With DFT (PBEsol), we obtain for MgHg2Zn3Te6 [P3m1] an elastic Debye temperature of 174.0 K.

With PET-OMAD-S (machine-learned potential), we obtain for In2Al2As3Sb [Amm2] an elastic Debye temperature of 258.8 K.

With PET-OMat-S (machine-learned potential), we obtain for ordered CdPbP0.5Sb1.5 [C2] an elastic Debye temperature of 151.5 K.

With DFT (PBEsol), we obtain for SrMgAuAg [R3m] an elastic Debye temperature of 200.6 K.

Calculations on Ti4AgAl3 [Pmmm] with DFT (PBEsol) yield an elastic Debye temperature of 448.5 K.

Calculations on SrMg2Au [Cmcm] with hybrid DFT (HSE06) yield an elastic Debye temperature of 215.5 K.

Calculations on ordered In0.75Ga0.25As0.75Sb0.25 [Pm] with DFT (PBEsol) yield an elastic Debye temperature of 235.6 K.

With hybrid DFT (HSE06), we obtain for ordered Mo0.5W0.5Si2 [Cmmm] an elastic Debye temperature of 698.9 K.

With PET-OMAD-S (machine-learned potential), we obtain for ordered Ga0.25Al0.75As0.25Sb0.75 [Amm2] an elastic Debye temperature of 282.8 K.

With DFT (PBEsol), we obtain for AgBiTe2 [R-3m] an elastic Debye temperature of 172.5 K.

With DFT (PBEsol), we obtain for YHgO6I [P312] an elastic Debye temperature of 355.2 K.

Calculations on Cd2InPN4 [Pmn2_1] with PET-OMat-S (machine-learned potential) yield an elastic Debye temperature of 418.1 K.

Calculations on ordered HgS0.25Se0.75 [Pm] with PET-MAD-S 1.6 (machine-learned potential) yield an elastic Debye temperature of 141.5 K.

With DFT (LDA), we obtain for Sn2HgO2Cl2 [C2/m] (remark: doubtful: it relaxed to a cell whose proportions differ from the given one's by over 8%) an elastic Debye temperature of 190.4 K.

With DFT (LDA), we obtain for CaSnSeO6 [P312] an elastic Debye temperature of 491.4 K.

Calculations on NiAg4 [I4/m] with DFT (PBEsol) yield an elastic Debye temperature of 253.8 K.

Calculations on LiSrAs [P-6m2] with DFT (PBEsol) yield an elastic Debye temperature of 309.2 K.

With hybrid DFT (HSE06), we obtain for Zr5Mo [C2/m] an elastic Debye temperature of 311.2 K.

With DFT (PBEsol), we obtain for Li2TlSbO4 [I-42m] an elastic Debye temperature of 208.4 K.

Calculations on CuGeBiTe [R3m] with DFT (LDA) yield an elastic Debye temperature of 188.3 K.

Calculations on ordered ZnS0.4Se0.2Te0.4 [R3m] with DFT (PBEsol) yield an elastic Debye temperature of 268.8 K.

With DFT (PBEsol), we obtain for GeO2 [P1] an elastic Debye temperature of 213.6 K. Experiment gives GeO2 (tetragonal, P42/mnm) a Debye temperature of 870 K.

With DFT (PBEsol), we obtain for V6RuMo [Amm2] an elastic Debye temperature of 405.8 K.

Calculations on MgCrO4 [P2_1/c] with DFT (PBEsol) yield an elastic Debye temperature of 202.5 K.

Calculations on MgAl2SeSTe2 [P1] with DFT (PBEsol) yield an elastic Debye temperature of 233.9 K.

Calculations on In3Al3P5As [Cm] with PET-OMat-S (machine-learned potential) yield an elastic Debye temperature of 357.1 K.

With DFT (PBEsol), we obtain for MgHg2Zn2Se5 [Imm2] an elastic Debye temperature of 196.8 K.

Calculations on IrPd [P4/mmm] with vdW-DF yield an elastic Debye temperature of 315.9 K.

Calculations on MgLaAuP2 [P3m1] with DFT (PBEsol) yield an elastic Debye temperature of 304.7 K.

Calculations on RbScC2O6 [R-3] with hybrid DFT (HSE06) yield an elastic Debye temperature of 386.7 K.

With DFT (PBEsol), we obtain for CaCdPH [P6_3mc] an elastic Debye temperature of 375.2 K.

Calculations on Zr2TiNi [P4/mmm] with DFT (r2SCAN) yield an elastic Debye temperature of 325.0 K.